Simulation summary

r2SCAN+rVV10 predicts that N impurity replacing O at the 180° DW on (100) in the polar o-phase (Pca2_1) of Hf0.5Zr0.5O2 (wall: tetragonal pattern retained and polar layers in register, cation order: alternating planes along c, charge: -1, defect position: (0.25, 0.75, 0.25) in nonpolar parent cell, site: O (CN 3), wall area per defect: 51 Å², wall motion: O stays in its cation tetrahedron) (remark: not checked against measurements; the fixed cell favours places midway through a step; depends on the cell's width; uncorrected for its images' field, which can attract the wall) has a ΔE‡ of the domain-wall step through the defect, easier direction of 0.220 eV, a ΔE‡ of the domain-wall step through the defect, harder direction of 0.339 eV, an overall DW propagation barrier across the defect site (easier direction) of 0.364 eV and an Ea for domain-wall motion past the defect (overall, hard direction) of 0.404 eV.

r2SCAN-D4//ωB97X-D3(BJ) gives the gas-phase dissociative ionization e⁻ + SbH2(NHMe) → SbH2⁺ + NHMe + 2 e⁻ (remark: not checked against measurements) a minimum energy thermochemically required for the reaction at 0 K of 10.95 eV.

r2SCAN-D4//ωB97X-D3(BJ) gives the gas-phase dissociative electron attachment e⁻ + SnCl(OEt) → Sn(OEt) + Cl⁻ (remark: not checked against measurements) a minimum energy thermochemically required for the reaction at 0 K of 0.64 eV.

optB88-vdW//rev-vdW-DF2 gives surface decomposition of CH2OH* to CHOH* + H* on the Al termination of RuAl(100) (remark: not checked against measurements) a reaction energy for separately adsorbed reactants and products of 1.11 eV.

CCSD(T)//ωB97X-D3(BJ) predicts that the reaction InBr3(C2H4)(g) + e⁻ → InBr2(C2H4)⁺(g) + Br(g) + 2e⁻ (remark: not checked against measurements) has a minimum energy thermochemically required for the reaction at 0 K of 10.38 eV.

rev-vdW-DF2 gives one As atom in Ru(10-10) (substitutional site, top surface layer) (remark: this method missed its lab check on pure metals) an As-on-Ru defect formation energy E_f (chemical potentials: gas-phase AsH3 − 3/2 H2 for As, elemental solid for Ru) of -2.62 eV and an E_segr from a like site at 4.6 Å depth to this site (negative if exothermic) of -2.71 eV.

RPBE//rev-vdW-DF2 gives the reaction NbCp(CO)4* → Nb(cyclo[CCHCHCHCH])(CO)4* + H* on Si-terminated NbSi2(10-12) (remark: the surface itself rearranges; the barrier may be far too high, as the path may not begin at the reactant's lowest pose; only an estimate, as no saddle converged; the reactant is unbound in this method, so this means little) a forward activation barrier from the adsorbed reactant of 1.20 eV.

scalar-relativistic CCSD(T) predicts that the isolated neutral Ti–Zn diatomic system (ΔE = E_pair − ΣE_atom, lowest electronic state identified) (remark: not checked against measurements) has a potential energy of interaction with the atoms 0.2 Å apart of 11987.3 eV, a potential energy of interaction with the atoms 0.25 Å apart of 7279.3 eV, a potential energy of interaction with the atoms 0.3 Å apart of 4695.6 eV, a potential energy of interaction with the atoms 0.35 Å apart of 3202.2 eV, a potential energy of interaction with the atoms 0.4 Å apart of 2285.1 eV and a potential energy of interaction with the atoms 0.45 Å apart of 1634.4 eV.

DD-PBE0 predicts that Cl on O's site in amorphous InGaZnO4 of low density (4.75 g/cm³) (at an O site originally bonded to Zn at 2.06 Å, In at 2.07 Å, In at 2.09 Å, Fermi level at the conduction band minimum, against ½Cl2 and ½O2) (remark: a learned potential made the glass; not checked against measurements; one site in one model; the ion has left its site, so it's more like an interstitial near a neutral vacancy) has a defect formation energy, q = -1 of 0.20 eV.

rev-vdW-DF2//r2SCAN+rVV10 gives bis(acetylacetonato)dicarbonylruthenium adsorbed on a full inhibitor layer of (dimethylamino)trimethylsilane (bound by SiMe3(NMe2) + H* → SiC3H9* + C2H7N; 0.7 per nm²) on methyl-terminated amorphous SiO2 with residual OH (2.8 Si-CH3 and 1.4 OH per nm²), a model of SiOCH (1.45 nm² periodic slab model) (remark: not checked against measurements; one patch of a glass that a learned potential made; the slab may have a lower form) a molecular adsorption energy (negative if bound) of -0.90 eV.

PBEsol (partly with r2SCAN force constants) + T-matrix and Boltzmann transport predicts that Mg on C's site in C [Fd-3m] (charge -2, no free-carrier scattering, 1e20 defects/cm³) (remark: the same calculation in r2SCAN missed its lab check on dopants that give free carriers; from a small supercell, whose images affect the defect strongly) has a κ_lat at 300 K with the defects modeled as pure mass disorder of 1230 W/(m·K) and a lattice thermal conductivity κL at 300 K including only the force-constant perturbation of the defect of 728 W/(m·K).

r2SCAN + Landauer transport predicts that the hcp Ru(0001) / ~4 Å melt-quenched TiO / hcp Ru(0001) junction (ground state among 3 small samples only, first-named layer at the bottom, close-packed rows parallel across the stack) (remark: this method missed its lab check on sharp joins of pure metals; a learned potential made the glass) has a specific resistance of 5.76 fΩ m², a mean electron reflectivity of 90.7 % and a G/A (Landauer) of 0.1575 ×10¹⁵ S/m².